Formula & Space group & Case & Functional & Remark & Result \\
\hline
MgZnW2O8 & P2 & Cl substituting for O (site 4 of 4), 1 in 16 & PBEsol0 & - & calculated HOMO-LUMO gap 2.608 eV; total magnetization of the cell 1 Bohr magnetons; largest local spin magnetic moment μ_spin 0.355 Bohr magnetons \\
Ga4TeSe2S & P3m1 & neutral Ga vacancy (site 2 of 4), 32-atom cell & PBE+D3(BJ) & - & calculated HOMO-LUMO gap 0.000 eV \\
B2NP & R3m, #160 & neutral H at an interstitial site (H(i)), 28-atom cell & DFT-LDA & - & calculated HOMO-LUMO gap 0.000 eV \\
SnGe2N4 & Pm, #6 & neutral Ge vacancy defect (Vac(Ge)) (site 4 of 4), 28-atom cell & DFT (PBE) & - & calculated HOMO-LUMO gap 0.000 eV \\
Sc3InN4 & Cmmm & neutral Sc vacancy (site 2 of 2), 32-atom cell & HSE03 & - & calculated HOMO-LUMO gap 0.000 eV \\
Sn3Se2Te & P-3m1, #164 & - & WC & - & calculated HOMO-LUMO gap 0.000 eV \\
Cd3SeTe2 & Imm2 & Sb substituting for Te, 25% Sb & DFT (PBEsol) & - & calculated HOMO-LUMO gap 0.000 eV \\
AgCu7PbN3 & Cm, #8 & far pair & DFT (PBE) & - & calculated HOMO-LUMO gap 0.000 eV \\
SnS2 (tin disulfide) & - & S-site P (P(S)) in a sheet, 1 in 24 & HSE06 hybrid DFT & - & calculated HOMO-LUMO gap 1.244 eV; total magnetization of the cell 1 Bohr magnetons; largest local spin magnetic moment μ_spin 0.322 Bohr magnetons \\
YScAlN3 & P3m1 & - & DFT-LDA & - & calculated HOMO-LUMO gap 0.149 eV \\
InAlBi2 & P-4m2, #115 & Al-site Ga (Ga(Al)), 1 in 8 & DFT (PBE) & - & calculated HOMO-LUMO gap 0.000 eV \\
TaSe2 & - & neutral Se vacancy in a sheet, 36-atom cell & DFT (PBE) & - & calculated HOMO-LUMO gap 0.000 eV \\
PbSiC2 & P3m1, #156 & neutral Si vacancy defect (Vac(Si)) (site 2 of 3), 36-atom cell & WC & doubtful: the moment doesn't fit the electron count, so bands are partly filled on this k-mesh & calculated HOMO-LUMO gap 0.000 eV \\
RbMnSb & P4/nmm, #129 & neutral Sb vacancy defect (Vac(Sb)), under -1.5% of biaxial strain in the (001) plane (on the ordered crystal's own axes), 24-atom cell & DFT (PBEsol) & - & calculated HOMO-LUMO gap 0.000 eV \\
Ge3Si5 & P3m1, #156 & neutral Si vacancy defect (Vac(Si)) (site 4 of 5), 32-atom cell & DFT (PBEsol) & - & calculated HOMO-LUMO gap 0.159 eV \\
FePTe3 & - & neutral P on the Te site (P(Te)) in a sheet, 30-atom cell & rVV10 & - & calculated HOMO-LUMO gap 0.000 eV \\